amorphous indium-zinc oxide (1:3 In:Zn), O atom (bonded to 4 Zn; 3.18 Å from the defect) at an O vacancy holding one H (charge -1; as H on metal; the missing O was bonded to 1 In and 3 Zn; nearest metals Zn at 1.5 Å, Zn at 1.7 Å, Zn at 1.8 Å, Zn at 2.6 Å and Zn at 2.9 Å) | LAK on r2SCAN geometries (remark: such values missed their lab check; a learned potential made the glass; metals trap two of the electrons, and in HSE06 such forms are almost never as stable as charge +1) | ¹⁷O quadrupole coupling C_Q (eQV_zz/h) 2.09 MHz
amorphous InGaZnO4, O atom (bonded to 1 In, 2 Ga and 1 Zn; 3.88 Å from the defect) at interstitial H (charge +1; as a hydroxyl; nearest metals Ga at 2.5 Å, In at 2.7 Å, In at 2.8 Å, Ga at 3.1 Å and In at 3.1 Å) | LAK on r2SCAN geometries (remark: such values missed their lab check; a learned potential made the glass) | ¹⁷O quadrupole coupling C_Q (eQV_zz/h) 3.70 MHz
amorphous gallium-zinc oxide (1:1 Ga:Zn), O atom (bonded to 2 Ga and 1 Zn; 3.82 Å from the defect) at interstitial H (charge +1; as a hydroxyl; nearest metals Zn at 2.3 Å, Zn at 2.4 Å, Zn at 2.5 Å, Zn at 2.8 Å and Zn at 3.2 Å) | DFT-r2SCAN (remark: such values missed their lab check; a learned potential made the glass) | ¹⁷O quadrupole coupling C_Q (eQV_zz/h) 5.30 MHz | quadrupole asymmetry parameter η 0.47
amorphous InGaZnO_x (In/Ga/Zn molar ratio 2/2/1), O atom (bonded to 3 In and 1 Zn; 2.89 Å from the defect) at interstitial H (charge +1; as a hydroxyl; nearest metals Zn at 2.5 Å, Zn at 2.7 Å, Ga at 2.8 Å, In at 2.8 Å and In at 2.9 Å) | LAK on r2SCAN geometries (remark: such values missed their lab check; a learned potential made the glass) | ¹⁷O quadrupole coupling C_Q (eQV_zz/h) 1.32 MHz
amorphous InGaZnO_x (In/Ga/Zn molar ratio 1/1/4), O atom (bonded to 1 In and 3 Zn; 2.61 Å from the defect) at interstitial H (charge -1; as a hydroxyl; nearest metals Zn at 2.2 Å, Zn at 2.4 Å, Zn at 2.4 Å, Ga at 2.6 Å and In at 2.9 Å) | DFT-r2SCAN (remark: such values missed their lab check; a learned potential made the glass; it may ionize in a larger cell; metals trap two of the electrons, and in HSE06 such forms are almost never as stable as charge +1) | ¹⁷O quadrupole coupling C_Q (eQV_zz/h) -1.60 MHz | quadrupole asymmetry parameter η 0.81
amorphous In-Zn oxide (In:Zn = 1:5), O atom (neighbours Zn at 1.89 Å (which has 3 O), Zn at 1.94 Å (3 O), Zn at 1.99 Å (4 O), In at 2.23 Å (6 O); 3.45 Å from the defect) at an O vacancy (charge +2; the missing O was bonded to 4 Zn; nearest metals Zn at 2.1 Å, Zn at 2.5 Å, Zn at 2.6 Å, Zn at 2.7 Å and Zn at 3.7 Å) | LAK on r2SCAN geometries (remark: such values missed their lab check; a learned potential made the glass; includes a lasting rearrangement of the glass) | ¹⁷O quadrupole coupling C_Q (eQV_zz/h) 2.53 MHz | quadrupole asymmetry parameter η 0.35
amorphous InGaZnO_x (In/Ga/Zn molar ratio 1/4/1), O atom (bonded to 2 Ga and 1 Zn; 3.43 Å from the defect) at an O vacancy holding one H (charge +1; as H on metal; the missing O was bonded to 3 Ga; nearest metals Ga at 1.8 Å, Ga at 2.3 Å, Ga at 2.8 Å, Ga at 3.0 Å and Ga at 3.1 Å) | DFT-r2SCAN (remark: such values missed their lab check; a learned potential made the glass) | ¹⁷O quadrupole coupling C_Q (eQV_zz/h) 5.15 MHz | quadrupole asymmetry parameter η 0.64
amorphous InGaZnO_x (In/Ga/Zn molar ratio 2/1/1), O atom (bonded to 2 In and 1 Ga; 2.74 Å from the defect) at an O vacancy (charge 0; the missing O was bonded to 2 Ga and 1 Zn; nearest metals Zn at 1.5 Å, Ga at 1.6 Å, Ga at 2.3 Å, Ga at 2.5 Å and Ga at 3.4 Å) | LAK on r2SCAN geometries (remark: such values missed their lab check; a learned potential made the glass) | ¹⁷O quadrupole coupling C_Q (eQV_zz/h) 3.23 MHz